Calculated properties

formula; space group; theory; result
La2FeAgC; P4/mmm; r2SCAN; "lanthanum 5d density of states at the Fermi energy per eV per lanthanum atom 0.82; lanthanum 4f density of states at the Fermi energy per eV per lanthanum atom 0.070; iron 3d density of states at the Fermi energy per eV per iron atom 0.51; silver 4d density of states at the Fermi energy per eV per silver atom 0.063; carbon 2p density of states at the Fermi energy per eV per carbon atom 0.074"
trigonal CuNb2Se4; No. 156; r2SCAN+rVV10; "copper 3d density of states at the Fermi energy per eV per copper atom 0.085; niobium 4d density of states at the Fermi energy per eV per niobium atom 1.10; selenium 4p density of states at the Fermi energy per eV per selenium atom 0.13"
Ba2PtS3; Immm; r2SCAN+rVV10; "barium 5d density of states at the Fermi energy per eV per barium atom 0.060; platinum 5d density of states at the Fermi energy per eV per platinum atom 0.93; sulfur 3p density of states at the Fermi energy per eV per sulfur atom 0.29"
monoclinic Mg4CuGa; No. 15; r2SCAN; "copper 3d density of states at the Fermi energy per eV per copper atom 0.061; gallium 4s density of states at the Fermi energy per eV per gallium atom 0.071; gallium 4p density of states at the Fermi energy per eV per gallium atom 0.56"
monoclinic Ti2V4C3P3; No. 15; r2SCAN; "titanium 3d density of states at the Fermi energy per eV per titanium atom 0.34; vanadium 3d density of states at the Fermi energy per eV per vanadium atom 0.66; carbon 2p density of states at the Fermi energy per eV per carbon atom 0.046; phosphorus 3p density of states at the Fermi energy per eV per phosphorus atom 0.071"
orthorhombic V6CrSi; No. 38; r2SCAN; "vanadium 3d density of states at the Fermi energy per eV per vanadium atom 0.84; chromium 3d density of states at the Fermi energy per eV per chromium atom 0.83; silicon 3p density of states at the Fermi energy per eV per silicon atom 0.17"
Pt2AuIn; P4/mmm; r2SCAN; "platinum 5d density of states at the Fermi energy per eV per platinum atom 0.21; gold 5d density of states at the Fermi energy per eV per gold atom 0.042; indium 5s density of states at the Fermi energy per eV per indium atom 0.082; indium 5p density of states at the Fermi energy per eV per indium atom 0.15"
Ta2Mo; P4/mmm; r2SCAN; "tantalum 5d density of states at the Fermi energy per eV per tantalum atom 0.71; molybdenum 4d density of states at the Fermi energy per eV per molybdenum atom 0.76"
monoclinic Y4Ge5Si2; No. 10; r2SCAN; "yttrium 4d density of states at the Fermi energy per eV per yttrium atom 0.30; germanium 4s density of states at the Fermi energy per eV per germanium atom 0.061; germanium 4p density of states at the Fermi energy per eV per germanium atom 0.20; silicon 3p density of states at the Fermi energy per eV per silicon atom 0.14"
tetragonal TiNi15Ge4; No. 123; r2SCAN; "titanium 3d density of states at the Fermi energy per eV per titanium atom 0.13; nickel 3d density of states at the Fermi energy per eV per nickel atom 0.61; germanium 4s density of states at the Fermi energy per eV per germanium atom 0.016; germanium 4p density of states at the Fermi energy per eV per germanium atom 0.091"
monoclinic Sr6P2ON; No. 12; r2SCAN+rVV10; "strontium 4d density of states at the Fermi energy per eV per strontium atom 0.33; phosphorus 3p density of states at the Fermi energy per eV per phosphorus atom 0.044; oxygen 2p density of states at the Fermi energy per eV per oxygen atom 0.008; nitrogen 2p density of states at the Fermi energy per eV per nitrogen atom 0.014"
hexagonal Sc4SnBiN2; No. 187; r2SCAN; "scandium 3d density of states at the Fermi energy per eV per scandium atom 0.78; tin 5s density of states at the Fermi energy per eV per tin atom 0.018; tin 5p density of states at the Fermi energy per eV per tin atom 0.17; bismuth 6s density of states at the Fermi energy per eV per bismuth atom 0.024; bismuth 6p density of states at the Fermi energy per eV per bismuth atom 0.45; nitrogen 2p density of states at the Fermi energy per eV per nitrogen atom 0.045"